Computed values

## tetragonal CeIrAl₄Sn₂ (#123)
PET-OMat-S (machine-learned potential) results
heat of formation: -0.5 eV/atom

## tetragonal Pd₅Cu₄ (#139), (100) in-plane biaxial strain of +1%
PET-MAD-S 1.6 (machine-learned potential) results
mean atomic volume: 14 Å³ per atom

## hexagonal Y₂TiPd₆ (#191)
GGA-PBEsol results
remark: without LO-TO splitting
highest Γ-point phonon frequency: 244 cm-1

## monoclinic Fr₃CuAg₂Sb₂ (#12)
DSH results
computed band gap: 2.1 eV

## Ag2Li2TiS4 (I-42m)
HSE results
heat of formation: -1.0 eV/atom

## monoclinic Ti₂NbCrC₃ (#8), constrained to the Ti₂TaNbC₃ lattice
GGA-PBEsol results
net spin moment: 0.1 μ_B/atom

## tetragonal tungsten digermanide (#139), (110) in-plane biaxial strain of -2.4%
HSE12s results
DOS within ~0.2 eV of EF: 0.077 states/eV per atom
strain energy: 30.14 meV per atom
average in-plane normal stress (+ tensile, − compressive): -14.37 GPa

## monoclinic TiNbSe₂Te₂ (#12)
r2SCAN+D3(BJ) results
DOS within ~0.4 eV of EF: 0.634 states/eV per atom

## orthorhombic Sc₃HfCo₄ (#47), (001) in-plane biaxial strain of +1.5%
GGA-PBEsol results
net spin moment: 0.2 μ_B/atom

## MnFePtNi (Imm2)
r²SCAN results
remark: doubtful: it relaxed to a cell whose proportions differ from the given one's by over 8%
bulk elastic modulus: 172 GPa

## D022 VPt3 (I4/mmm), spins ferromagnetic
DFT-LDA results
DOS within ~0.4 eV of EF: 0.970 states/eV per atom
electron spin polarization in an energy window around EF: 5.49 %
maximum local spin moment: 0.173 μB
measured: VPt3 (phase not stated): ordered moment 1 μB (for V, 1.7 K, atomically ordered)

## tetragonal SrHfPb₂O₆ (#99)
HSE results
heat of formation: -2.2 eV/atom

## rhombohedral ScFeO₃ (#167)
HSE results
net spin moment: 1.0 μ_B/atom

## cubic Li₂CdSn (#225)
GGA-PBEsol results
heat of formation: -0.3 eV/atom

## orthorhombic Pd₄InSn₂Sb (#25)
N12 results
computed band gap: 0.0 eV

## Ca3YNP2 (Immm), +0.75% uniaxial strain along [001]
GGA-PBEsol results
orientationally averaged effective hole mass (harmonic average): 0.256 mₑ
strain energy: 0.465 meV per atom
applied uniaxial stress (σ > 0 for tension): 0.988 GPa